an independent-particle absorption spectrum (r²SCAN+rVV10, shifted to HSE06's gap) run on CrCl₂ (P4₂/mnm), gap: HSE06, wavelength: 589, thickness: 500 finished: Abbe number = 14.3
an independent-particle absorption spectrum (r²SCAN+rVV10, shifted to HSE06's gap) run on AcCl₃ (P6₃/m), gap: HSE06, wavelength: 589, thickness: 500 finished: Abbe number = 44.6
r²SCAN with independent particles and HSE06's gap run on cotunnite-type ThO₂ finished: Abbe number = 43.1
an independent-particle absorption spectrum (r²SCAN+rVV10, shifted to HSE06's gap) run on RbTaO2Cl2 (P4/mmm), gap: HSE06, wavelength: 589, thickness: 500 finished: Abbe number = 22.9